crystal; system; method; remark; result
amorphous ternary oxide containing indium and gallium in a mole ratio of 1 to 5; "Ga atom (neighbours O at 1.78, 1.85, 1.91 and 1.96 Å; nearest metal In at 3.10 Å; 1.64 Å from the defect) at an O vacancy (charge +2; the missing O was bonded to 3 Ga; nearest metals Ga at 1.6 Å, Ga at 2.4 Å, Ga at 3.1 Å, In at 3.3 Å and Ga at 3.6 Å)"; HSE06 ΔSCF on r²SCAN geometries; "not checked against measurements; a learned potential made the glass; includes a lasting rearrangement of the glass; without the cell's charged background, about 0.2 eV higher per unit of positive charge"; core-level Ga 2p binding-energy shift (relative to its element's mean in the defect-free film) 0.18 eV
amorphous ternary oxide containing indium and gallium in a mole ratio of 2 to 1; "Ga atom (with a share of the trapped electrons; neighbours O at 1.87, 1.91 and 1.93 Å; nearest metal In at 2.93 Å; 1.49 Å from the defect) at an O vacancy (charge 0; the missing O was bonded to 1 In and 2 Ga; nearest metals Ga at 1.5 Å, In at 2.1 Å, Ga at 2.1 Å, In at 3.0 Å and In at 3.5 Å)"; r²SCAN ΔSCF; "not checked against measurements; a learned potential made the glass"; core-level Ga 2p binding-energy shift (relative to its element's mean in the defect-free film) -0.58 eV
GaP (gallium(III) phosphide); platinum substituting for gallium, charge -3, atom: Ga with 4 P at 2.30 to 2.39 Å, 3.8 Å from the defect; HSE06 ΔSCF on r²SCAN geometries; "such values missed their lab check, which had only other elements; one k-point can split like atoms by about 0.3 eV"; core-level Ga 2p binding-energy shift (relative to the perfect crystal) -1.10 eV
monoclinic gallium(III) oxide; iridium substituting for gallium, charge 0, on the Ga site with 6 O at 1.94 to 2.07 Å, atom: Ga with 6 O at 1.93 to 2.06 Å, 3.1 Å from the defect; PBEsol ΔSCF on r²SCAN geometries; such values missed their lab check, which had only other elements; "core-level Ga 2p binding-energy shift (relative to the same site in the perfect crystal) -0.15 eV; core-level Ga 2p binding-energy shift (relative to the mean over Ga's sites in the perfect crystal) -0.21 eV"